Relaxed structures from a DFT study of these cases:
- C on O's site with added H near the interface of amorphous Al2O3 on amorphous In3GaZn2O8
- C on O's site near the interface of amorphous Al2O3 on amorphous In3GaZn2O8

They can include metastable forms and reference structures, such as a clean host or a free molecule. Learned potentials proposed many of the starting structures, and made any amorphous part.

A periodic cell (Al52CGa10HIn30O157Zn20, charge +7), relaxed in r2SCAN:
271
Lattice="11 0 0 0 11 0 0 0 26.1985" pbc="T T T"
O 0.415 10.095 0.223
In 8.372 3.491 0.259
O 7.574 9.345 0.302
In 2.61 3.714 0.398
Zn 6.846 0.098 0.65
Zn 3.544 0.341 0.657
O 5.657 7.078 0.689
Ga 5.808 5.181 1.048
O 9.258 5.206 1.044
In 9.48 9.148 1.042
O 6.021 3.142 1.106
In 0.12 6.065 1.107
In 3.586 7.433 1.128
O 1.422 7.696 1.268
O 3.875 5.177 1.416
Zn 0.09 2.675 1.499
O 3.321 9.717 1.716
O 3.33 2.1 1.829
O 9.238 2.333 1.78
Zn 1.401 9.657 1.938
O 0.981 4.303 2.283
O 5.931 10.964 2.447
O 0.901 1.073 2.473
O 9.613 7.577 2.62
O 8.999 10.497 2.623
In 5.407 2.015 2.659
Zn 8.59 5.819 2.747
O 6.673 5.496 2.756
Zn 3.728 4.682 3.245
O 4.275 7.416 3.217
Ga 10.473 0.329 3.354
Ga 2.433 1.619 3.407
Zn 8.747 2.757 3.536
In 4.358 9.619 3.53
O 0.412 9.68 3.666
O 7.114 1.869 4.035
O 4.617 3.267 4.117
In 7.367 10.654 4.067
O 9.412 4.502 4.155
In 6.207 6.984 4.174
Ga 9.972 8.452 4.186
O 3.556 0.433 4.29
In 0.523 4.349 4.301
O 10.02 1.498 4.696
O 2.533 5.244 4.708
O 6.056 9.106 4.704
O 1.683 2.595 4.832
Zn 3.32 6.921 4.904
O 8.097 6.877 5.126
Zn 1.439 9.167 5.307
O 8.962 9.685 5.297
O 3.296 8.736 5.429
O 0.058 7.782 5.556
In 5.872 2.507 5.658
In 8.634 4.944 6.047
O 5.101 6.611 6.058
Zn 0.907 1.509 6.232
Zn 3.458 0.381 6.252
O 6.982 0.622 6.276
In 8.98 1.049 6.431
In 2.617 3.953 6.416
O 0.44 4.623 6.436
O 1.589 10.654 6.526
O 6.768 4.128 6.554
O 4.055 2.266 6.665
In 8.562 8.217 6.783
Zn 0.194 6.468 6.924
In 4.891 8.507 6.918
O 9.094 3.054 7.208
Zn 5.587 5.338 7.509
O 9.252 6.348 7.543
O 10.621 0.896 7.617
O 4.386 10.418 7.646
O 1.76 2.635 7.893
O 6.853 8.757 7.898
Ga 0.511 10.306 8.012
O 3.772 4.779 8.068
In 6.409 10.916 8.18
O 10.082 9.089 8.322
In 10.869 3.224 8.514
O 1.296 6.816 8.558
O 6.01 1.913 8.707
H 8.973 10.339 8.718
In 3.924 2.665 8.755
In 7.623 3.191 8.757
O 8.394 0.038 9.093
O 4.402 8.01 9.082
O 6.652 5.016 9.208
Zn 8.432 5.917 9.267
Zn 3.401 6.297 9.267
O 9.335 4.232 9.638
C 0.77 6.235 9.592
O 1.446 10.142 9.554
In 3.575 10.025 9.741
O 1.013 5.012 9.851
O 3.314 1.169 10.073
In 6.37 8.365 10.123
Ga 10.024 8.449 10.072
O 5.744 10.421 10.186
O 10.718 1.947 10.28
O 8.361 7.577 10.284
Zn 1.352 0.941 10.391
O 0.039 6.911 10.424
Zn 5.98 1.403 10.74
O 4.705 3.143 10.703
O 7.809 2.158 10.882
In 9.256 0.577 11.009
O 3.055 6.319 11.145
In 5.957 4.514 11.449
O 5.997 6.547 11.355
O 9.959 9.648 11.488
In 9.447 3.414 11.604
Ga 3.489 2.178 11.905
O 3.575 9.524 11.86
Zn 7.887 6.724 12.113
O 1.984 1.117 12.231
In 1.69 5.189 12.164
In 4.369 7.505 12.267
O 7.896 4.745 12.367
O 6.182 8.762 12.469
O 5.069 1.319 12.622
O 10.965 4.185 12.619
O 3.052 3.739 12.792
Zn 5.237 10.393 12.761
O 9.889 1.316 12.962
Ga 9.965 9.014 13.285
Ga 0.706 1.316 13.498
O 8.631 7.749 13.464
In 2.326 9.452 13.539
O 0.585 8.208 13.556
O 5.726 3.95 13.678
O 3.306 7.56 13.946
Ga 5.917 2.078 14.126
Al 7.61 4.31 14.147
O 7.701 2.498 14.343
O 1.25 5.538 14.272
Zn 3.842 4.38 14.395
Al 0.045 4.238 14.469
In 7.046 8.68 14.501
O 6.236 10.634 14.529
O 1.096 10.826 14.49
O 0.825 2.676 14.652
O 9.347 4.657 14.762
O 9.375 9.991 14.76
Al 0.765 7.098 14.938
In 9.07 1.101 15.165
O 7.179 5.727 15.209
O 3.064 9.47 15.563
O 10.17 7.275 15.74
O 5.193 1.704 15.803
O 4.003 5.8 15.753
Al 8.873 6.041 15.849
Al 3.61 7.713 15.795
O 5.58 7.756 15.813
O 2.953 3.555 16.146
Al 6.025 0.147 16.222
O 1.904 7.041 16.243
Al 1.77 10.501 16.192
Al 5.711 5.925 16.305
Al 9.729 8.975 16.255
Al 1.163 2.607 16.453
O 0.481 4.354 16.509
Al 2.237 5.247 16.487
O 8.03 8.486 16.5
O 10.28 2.07 16.628
O 7.719 0.446 16.694
O 2.027 1.121 16.765
Al 4.457 2.933 16.912
O 0.248 9.705 16.872
O 5.684 4.228 17.083
O 5.439 9.891 17.298
Al 9.667 3.571 17.377
O 8.815 5.153 17.369
Al 6.497 8.327 17.414
O 7.958 2.893 17.796
O 3.87 7.769 17.772
O 6.584 6.454 17.86
Al 7.202 4.489 18.029
O 2.56 10.237 18.117
Al 7.852 1.225 18.294
O 2.394 5.303 18.259
Al 4.069 9.418 18.311
O 4.149 2.04 18.365
Al 2.482 1.115 18.612
O 1.343 2.64 18.562
Al 0.807 9.611 18.607
Al 2.674 6.955 18.812
O 6.418 0.604 19.129
O 10.156 3.53 19.129
O 1.3 7.993 19.107
Al 1.151 4.382 19.179
O 6.801 8.595 19.165
O 10.139 9.116 19.239
O 9.287 0.886 19.294
O 0.795 0.251 19.438
Al 10.836 1.862 19.436
O 0.053 5.727 19.549
Al 7.194 6.859 19.606
O 7.47 4.782 19.785
Al 5.019 1.567 19.882
O 8.911 6.833 19.941
Al 10.655 7.462 19.892
Al 9.392 5.064 19.978
O 4.505 9.388 20.096
Al 9.436 10.364 20.224
O 3.31 0.901 20.318
Al 6.355 10.012 20.267
O 3.437 6.766 20.403
O 1.981 4.234 20.796
O 5.931 6.437 20.806
O 5.877 2.872 20.863
O 7.946 10.216 21.06
O 0.463 1.932 21.151
Al 6.112 4.687 21.231
Al 4.793 7.786 21.21
Al 0.946 0.207 21.351
O 5.523 0.395 21.364
Al 3.77 10.517 21.427
Al 2.984 5.51 21.546
O 2.067 9.84 21.511
O 0.101 7.477 21.622
O 9.719 4.7 21.692
O 10.405 10.441 21.68
O 6.134 8.793 21.924
Al 1.45 3.057 22.003
Al 6.44 1.733 22.161
O 4.396 4.616 22.163
Al 1.698 8.149 22.34
Al 0.136 5.772 22.472
O 8.136 2.107 22.647
O 3.615 8.199 22.551
Al 7.578 9.46 22.613
O 1.902 6.299 22.672
Al 8.695 3.841 22.848
O 7.146 4.761 22.763
O 2.824 2.375 22.921
O 0.698 4.042 23.176
O 3.942 10.85 23.282
O 0.973 0.449 23.4
Al 4.186 3.388 23.419
O 9.037 8.842 23.446
Al 10.499 9.995 23.372
O 5.616 2.339 23.624
O 7.054 10.902 23.638
Al 2.626 0.85 23.816
O 0.786 8.813 23.862
O 10.24 5.939 24
Al 8.341 1.141 24.175
Al 6.593 5.679 24.196
O 5.054 6.395 24.183
Al 4.133 7.833 24.183
Al 5.378 10.694 24.301
Al 9.355 7.356 24.427
O 9.287 3.537 24.508
O 9.808 0.243 24.573
Al 10.987 4.117 24.75
O 7.644 7.017 24.806
O 5.376 9.013 24.839
O 4.088 3.392 25.206
Al 0.472 0.726 25.299
O 2.844 8.01 25.389
O 2.296 0.788 25.515
Al 5.742 2.57 25.517
O 7.486 1.712 25.633
O 6.635 4.522 25.552
Al 1.089 8.456 25.607
O 5.187 0.707 25.793
O 0.349 2.482 25.773
O 1.134 4.976 25.836
Al 6.571 8.082 25.776
O 10.33 7.759 25.893

A periodic cell (Al52CGa10HIn30O157Zn20, charge +7), relaxed in r2SCAN:
271
Lattice="11 0 0 0 11 0 0 0 26.1985" pbc="T T T"
In 8.382 3.447 0.301
O 7.577 9.312 0.288
O 0.415 10.084 0.257
In 2.616 3.67 0.389
Zn 6.856 0.049 0.696
Zn 3.529 0.285 0.662
O 5.647 7.044 0.693
O 9.278 5.163 1.042
O 6.02 3.131 1.107
Ga 5.793 5.151 1.072
In 0.126 6.048 1.148
In 9.47 9.114 1.064
In 3.581 7.408 1.159
O 1.421 7.676 1.279
O 3.86 5.143 1.437
Zn 0.127 2.68 1.595
O 3.302 9.674 1.733
O 3.281 2.033 1.753
O 9.267 2.337 1.853
Zn 1.387 9.619 1.992
O 1.021 4.335 2.366
O 5.899 10.918 2.466
O 0.892 1.109 2.619
In 5.364 1.963 2.596
O 9.594 7.516 2.579
O 8.9 10.514 2.565
Zn 8.569 5.77 2.729
O 6.66 5.466 2.774
O 4.255 7.377 3.244
Ga 10.394 0.285 3.309
Zn 3.552 4.656 3.257
Ga 2.519 1.72 3.468
Zn 8.697 2.746 3.599
O 0.299 9.616 3.636
In 4.312 9.601 3.566
O 7.009 1.923 3.983
O 4.295 3.059 4.023
In 7.334 10.682 4.122
O 9.415 4.492 4.196
In 6.194 6.973 4.186
Ga 9.869 8.317 4.207
O 3.5 0.399 4.331
In 0.503 4.426 4.383
O 9.84 1.347 4.745
O 6.014 9.103 4.738
O 2.494 5.213 4.831
O 1.598 2.623 4.883
Zn 3.332 6.875 4.967
O 8.136 6.939 5.067
Zn 1.366 9.059 5.259
O 8.944 9.635 5.272
O 0.077 7.588 5.445
O 3.24 8.717 5.421
In 5.71 2.48 5.598
Zn 0.598 1.287 5.771
In 8.49 4.968 6.023
O 5.11 6.662 6.07
O 6.86 0.633 6.191
O 6.566 4.239 6.188
Zn 3.314 0.39 6.292
O 1.455 10.612 6.4
In 8.856 1.052 6.65
In 2.494 3.854 6.564
O 0.432 4.531 6.618
O 3.934 2.265 6.715
In 8.556 8.271 6.816
In 4.883 8.579 6.856
Zn 0.142 6.437 6.969
O 8.934 3.145 7.179
O 10.735 1.113 7.516
Zn 5.565 5.28 7.452
O 9.196 6.36 7.512
O 4.328 10.453 7.653
O 6.84 8.825 7.865
O 3.753 4.834 8.046
Ga 0.471 10.441 7.979
O 10.098 9.172 8.248
In 6.349 10.991 8.165
O 1.819 2.709 8.44
In 10.798 3.222 8.431
O 1.248 6.905 8.55
O 8.295 0.644 8.743
O 5.876 1.981 8.732
In 3.915 2.753 8.852
In 7.671 2.985 8.894
O 4.399 8.058 9.027
O 6.681 4.895 9.129
Zn 8.428 5.845 9.233
Zn 3.409 6.348 9.205
O 1.477 10.369 9.479
O 9.341 4.212 9.694
C 0.792 6.404 9.656
In 3.57 10.044 9.749
O 1.063 5.216 9.998
In 6.376 8.327 9.974
Ga 9.975 8.534 9.971
Zn 1.447 1.259 10.114
O 3.565 1.136 10.233
O 10.576 1.943 10.227
O 8.376 7.568 10.183
O 5.848 10.372 10.189
O 0.106 7.141 10.479
In 9.111 0.565 10.742
Zn 5.758 1.367 10.732
O 4.59 3.343 10.781
O 7.641 2.164 11.009
O 3.142 6.508 11.084
In 6.088 4.525 11.348
O 6.092 6.577 11.275
O 9.832 9.717 11.403
In 9.409 3.306 11.641
O 3.618 9.572 11.877
O 1.745 1.682 12.025
Ga 3.472 2.36 11.992
In 1.794 5.437 12.145
Zn 7.944 6.802 12.058
H 0.788 3.162 12.217
O 7.982 4.78 12.342
In 4.493 7.548 12.256
O 0.201 3.924 12.459
O 6.207 8.774 12.551
O 4.979 1.377 12.702
Zn 5.275 10.437 12.773
O 9.845 1.32 12.929
O 3.027 3.93 12.9
Ga 9.949 9.108 13.213
Ga 0.66 1.278 13.441
O 8.678 7.796 13.437
In 2.388 9.363 13.534
O 0.56 8.328 13.605
O 5.79 3.988 13.655
O 3.365 7.478 13.912
O 0.963 5.707 13.998
Ga 5.938 2.109 14.138
Al 7.642 4.335 14.108
O 7.717 2.538 14.368
Zn 3.977 4.466 14.411
O 1.3 10.891 14.4
Al 0.139 4.242 14.519
In 7.087 8.698 14.514
O 6.302 10.684 14.52
O 0.802 2.624 14.642
O 9.417 4.647 14.651
O 9.445 10.044 14.749
Al 0.702 7.141 14.939
In 9.071 1.128 15.134
O 7.25 5.729 15.211
O 3.098 9.433 15.556
O 5.239 1.71 15.825
O 4.069 5.817 15.8
Al 8.956 5.935 15.838
O 10.14 7.274 15.797
Al 3.645 7.691 15.784
O 5.628 7.756 15.827
O 3.035 3.549 16.148
O 1.938 6.984 16.146
Al 6.067 0.152 16.215
Al 9.745 9.008 16.244
Al 1.831 10.52 16.165
O 0.677 4.443 16.329
Al 5.787 5.944 16.312
Al 1.178 2.644 16.438
Al 2.348 5.239 16.525
O 8.036 8.617 16.509
O 10.265 2.136 16.632
O 7.751 0.461 16.704
O 2.003 1.138 16.787
O 0.298 9.71 16.831
Al 4.504 2.923 16.931
O 5.699 4.248 17.092
O 8.806 5.019 17.334
O 5.461 9.895 17.288
Al 6.537 8.351 17.424
Al 9.467 3.394 17.532
O 3.887 7.769 17.777
O 7.811 2.823 17.922
O 6.655 6.455 17.867
Al 7.166 4.491 18.078
O 2.593 10.242 18.102
Al 7.821 1.137 18.345
O 2.468 5.308 18.292
Al 4.1 9.422 18.313
O 4.159 2.043 18.389
Al 2.484 1.116 18.622
O 1.321 2.679 18.573
Al 0.839 9.604 18.583
Al 2.729 6.961 18.851
O 1.327 7.971 19.075
O 6.391 0.534 19.159
O 10.047 3.447 19.207
Al 1.247 4.39 19.22
O 6.824 8.585 19.182
O 10.177 9.088 19.22
O 9.299 0.827 19.288
O 0.824 0.25 19.43
Al 10.838 1.841 19.475
O 0.063 5.666 19.499
Al 7.225 6.854 19.63
O 7.481 4.791 19.815
Al 5.023 1.547 19.909
O 8.951 6.808 19.94
Al 10.697 7.422 19.87
Al 9.414 5.03 20.014
O 4.516 9.366 20.108
Al 9.454 10.31 20.227
O 3.317 0.884 20.331
Al 6.361 9.982 20.307
O 3.447 6.755 20.45
O 2.002 4.232 20.85
O 5.947 6.428 20.82
O 5.9 2.851 20.877
O 7.965 10.194 21.076
O 0.486 1.914 21.167
Al 4.812 7.772 21.243
Al 6.131 4.673 21.258
Al 0.968 0.183 21.368
O 5.53 0.378 21.391
Al 3.782 10.498 21.443
O 2.085 9.809 21.507
Al 3.01 5.505 21.61
O 0.158 7.42 21.6
O 9.753 4.685 21.722
O 10.43 10.399 21.674
O 6.154 8.785 21.936
Al 1.457 3.036 22.041
Al 6.464 1.708 22.181
O 4.423 4.592 22.183
Al 1.719 8.131 22.363
Al 0.162 5.749 22.521
O 3.631 8.187 22.574
Al 7.598 9.45 22.639
O 8.159 2.091 22.662
O 1.928 6.281 22.74
O 7.172 4.745 22.779
O 2.841 2.35 22.933
Al 8.72 3.825 22.877
O 0.713 4.014 23.225
O 3.954 10.828 23.294
O 0.982 0.427 23.376
Al 4.208 3.355 23.431
Al 10.522 9.987 23.381
O 9.059 8.826 23.454
O 5.639 2.312 23.639
O 7.069 10.894 23.651
Al 2.628 0.817 23.819
O 0.8 8.796 23.874
O 10.234 5.918 24.021
Al 8.361 1.135 24.2
Al 6.607 5.655 24.218
O 5.071 6.38 24.177
Al 4.139 7.812 24.21
Al 5.391 10.679 24.323
Al 9.361 7.342 24.449
O 9.303 3.488 24.535
O 9.832 0.233 24.582
Al 10.993 4.075 24.802
O 7.65 7 24.815
O 5.382 8.994 24.848
O 4.106 3.374 25.208
Al 0.475 0.7 25.353
O 2.849 7.989 25.409
O 2.292 0.74 25.508
Al 5.756 2.548 25.529
O 6.652 4.497 25.565
Al 1.095 8.44 25.632
O 7.5 1.682 25.663
O 5.195 0.684 25.815
O 0.363 2.454 25.843
Al 6.567 8.052 25.787
O 1.134 4.947 25.875
O 10.339 7.748 25.903

A periodic cell (Al52CGa10HIn30O157Zn20, charge +7), relaxed in r2SCAN:
271
Lattice="11 0 0 0 11 0 0 0 26.1985" pbc="T T T"
In 8.411 3.445 0.295
In 2.621 3.636 0.333
O 7.58 9.305 0.292
O 0.435 10.097 0.258
Zn 3.545 0.279 0.645
Zn 6.845 0.039 0.676
O 5.66 7.041 0.701
In 9.482 9.125 1.044
O 6.041 3.128 1.093
Ga 5.797 5.142 1.063
O 9.314 5.142 1.086
In 3.589 7.395 1.146
In 0.149 6.058 1.164
O 1.434 7.692 1.288
O 3.861 5.123 1.414
Zn 0.157 2.712 1.583
O 3.298 2.02 1.738
O 3.324 9.676 1.726
O 9.302 2.316 1.858
Zn 1.409 9.642 1.985
O 1.066 4.346 2.399
O 5.909 10.916 2.469
O 0.919 1.144 2.611
In 5.375 1.966 2.572
O 9.612 7.536 2.593
O 8.931 10.495 2.582
Zn 8.577 5.795 2.748
O 6.671 5.451 2.762
Zn 3.449 4.615 3.209
O 4.236 7.372 3.24
Ga 10.407 0.342 3.274
Ga 2.552 1.728 3.479
Zn 8.69 2.753 3.584
In 4.321 9.591 3.565
O 0.346 9.673 3.655
O 7.01 1.92 3.979
O 4.257 3.025 4.001
In 7.342 10.661 4.115
O 9.409 4.483 4.206
In 6.159 6.939 4.172
Ga 9.94 8.396 4.177
O 3.461 0.359 4.356
In 0.488 4.398 4.403
O 6.022 9.079 4.732
O 9.857 1.349 4.752
O 2.486 5.194 4.836
O 1.599 2.604 4.909
Zn 3.317 6.857 4.959
O 8.063 6.871 5.091
Zn 1.398 9.067 5.275
O 8.942 9.608 5.274
O 0.085 7.61 5.441
O 3.255 8.698 5.434
In 5.698 2.453 5.581
Zn 0.621 1.252 5.787
In 8.462 4.945 6.028
O 5.086 6.629 6.078
O 6.869 0.604 6.183
O 6.545 4.196 6.207
Zn 3.333 0.362 6.314
O 1.465 10.568 6.5
In 8.846 1.087 6.64
In 2.498 3.851 6.569
O 0.433 4.544 6.628
O 3.937 2.245 6.705
In 8.486 8.217 6.767
In 4.88 8.533 6.878
Zn 0.129 6.454 6.959
O 8.941 3.151 7.189
O 10.724 1.104 7.518
Zn 5.558 5.262 7.465
O 9.185 6.348 7.522
O 4.351 10.413 7.663
O 6.821 8.772 7.902
Ga 0.328 10.407 7.949
O 3.748 4.815 8.071
In 6.404 10.941 8.167
O 10.048 9.109 8.262
O 1.828 2.712 8.423
In 10.809 3.284 8.436
O 1.249 6.891 8.554
O 5.913 1.928 8.714
O 8.34 0.61 8.758
In 3.968 2.736 8.824
In 7.678 2.972 8.916
O 6.643 4.863 9.143
O 4.367 8.025 9.088
Zn 8.372 5.815 9.223
Zn 3.358 6.304 9.262
O 1.408 10.305 9.509
C 0.735 6.346 9.619
O 9.314 4.201 9.694
In 3.677 10.035 9.76
O 0.965 5.137 9.908
Ga 9.858 8.441 9.971
O 3.507 1.086 10.084
Zn 1.51 1.441 10.109
In 6.325 8.291 10.072
O 10.642 1.961 10.205
O 8.292 7.508 10.228
O 5.871 10.369 10.199
H 0.962 9.93 10.286
O 0.029 7.066 10.438
Zn 5.847 1.355 10.747
In 9.178 0.587 10.781
O 4.65 3.193 10.789
O 7.691 2.159 11.013
O 3.019 6.374 11.139
O 6.003 6.509 11.323
In 6.051 4.466 11.428
O 9.962 9.696 11.351
In 9.469 3.335 11.656
O 3.557 9.513 11.841
O 1.905 1.349 12.046
Ga 3.499 2.264 12.023
Zn 7.898 6.717 12.109
In 1.677 5.22 12.162
In 4.375 7.466 12.271
O 7.94 4.755 12.385
O 6.122 8.719 12.523
O 10.987 4.161 12.621
O 5.027 1.31 12.688
Zn 5.237 10.382 12.801
O 9.877 1.314 12.869
O 3.055 3.826 12.88
Ga 9.976 9.089 13.211
Ga 0.694 1.362 13.394
O 8.638 7.84 13.379
O 0.577 8.255 13.546
In 2.357 9.421 13.549
O 5.765 3.948 13.695
O 3.321 7.541 13.96
Ga 5.955 2.075 14.146
Al 7.63 4.321 14.159
O 1.218 5.578 14.247
O 7.737 2.51 14.358
Zn 3.91 4.449 14.425
O 1.205 10.904 14.405
Al 0.064 4.245 14.464
In 7.05 8.676 14.499
O 6.27 10.651 14.537
O 0.798 2.658 14.644
O 9.439 10.036 14.726
O 9.367 4.66 14.772
Al 0.76 7.125 14.929
In 9.113 1.125 15.155
O 7.209 5.755 15.213
O 3.078 9.47 15.565
O 10.164 7.298 15.724
O 5.23 1.714 15.825
O 4.029 5.822 15.797
Al 3.622 7.715 15.816
O 5.6 7.769 15.832
Al 8.905 6.034 15.863
Al 6.066 0.158 16.235
O 2.974 3.571 16.152
O 1.905 7.043 16.234
Al 9.749 9.009 16.221
Al 1.797 10.536 16.155
Al 5.745 5.948 16.328
Al 1.184 2.614 16.436
O 0.508 4.36 16.5
Al 2.245 5.254 16.506
O 8.046 8.547 16.481
O 7.761 0.459 16.693
O 10.308 2.071 16.651
O 2.057 1.138 16.761
O 0.279 9.731 16.837
Al 4.482 2.949 16.918
O 5.716 4.244 17.092
O 5.463 9.902 17.305
Al 9.694 3.572 17.394
O 8.846 5.156 17.382
Al 6.533 8.352 17.419
O 7.986 2.899 17.809
O 3.879 7.778 17.781
O 6.629 6.474 17.867
Al 7.233 4.494 18.042
O 2.587 10.252 18.113
Al 7.887 1.229 18.297
O 2.409 5.311 18.275
Al 4.09 9.428 18.317
O 4.177 2.058 18.372
Al 2.512 1.126 18.612
O 1.371 2.645 18.574
Al 0.834 9.621 18.585
Al 2.695 6.962 18.83
O 6.449 0.608 19.127
O 10.188 3.537 19.143
O 1.325 8.007 19.107
Al 1.17 4.383 19.196
O 6.838 8.607 19.169
O 10.164 9.121 19.222
O 9.315 0.89 19.303
O 0.82 0.251 19.44
Al 10.866 1.863 19.44
O 0.075 5.737 19.552
Al 7.225 6.872 19.617
O 7.504 4.788 19.795
Al 5.052 1.571 19.881
Al 10.685 7.473 19.899
Al 9.422 5.073 19.997
O 8.939 6.843 19.969
O 4.533 9.385 20.101
Al 9.464 10.362 20.222
O 3.346 0.9 20.313
Al 6.385 10.015 20.273
O 3.458 6.766 20.418
O 1.99 4.24 20.819
O 5.958 6.437 20.808
O 5.918 2.869 20.866
O 7.976 10.217 21.066
O 0.486 1.929 21.157
Al 6.148 4.686 21.236
Al 4.82 7.785 21.222
Al 0.968 0.201 21.353
O 5.557 0.393 21.362
Al 3.801 10.522 21.424
O 2.101 9.842 21.521
Al 3.011 5.507 21.561
O 0.141 7.473 21.63
O 9.758 4.693 21.708
O 10.433 10.421 21.68
O 6.165 8.791 21.927
Al 1.465 3.052 22.02
Al 6.486 1.722 22.156
O 4.428 4.606 22.159
Al 1.73 8.149 22.356
Al 0.173 5.767 22.487
O 3.643 8.188 22.565
Al 7.613 9.45 22.617
O 8.177 2.093 22.662
O 1.934 6.293 22.695
O 7.183 4.748 22.768
O 2.852 2.357 22.912
Al 8.733 3.828 22.866
O 0.732 4.032 23.211
O 3.975 10.842 23.278
O 0.984 0.448 23.392
Al 4.225 3.36 23.398
Al 10.534 9.995 23.38
O 9.07 8.833 23.453
O 5.658 2.318 23.617
O 7.084 10.885 23.647
Al 2.643 0.826 23.8
O 0.818 8.815 23.88
O 10.272 5.931 24.015
Al 8.366 1.121 24.19
Al 6.627 5.654 24.21
O 5.094 6.386 24.193
Al 4.149 7.81 24.199
Al 5.405 10.675 24.306
Al 9.38 7.349 24.438
O 9.319 3.526 24.532
O 9.84 0.236 24.591
Al 0.001 4.141 24.777
O 7.673 6.995 24.816
O 5.387 8.995 24.849
O 4.131 3.38 25.179
Al 0.495 0.723 25.329
O 2.858 7.981 25.404
O 2.317 0.765 25.496
Al 5.781 2.557 25.504
O 6.674 4.495 25.558
Al 1.109 8.448 25.63
O 7.519 1.688 25.653
O 5.214 0.687 25.799
O 0.394 2.482 25.837
Al 6.573 8.042 25.777
O 1.149 4.966 25.884
O 10.354 7.751 25.902
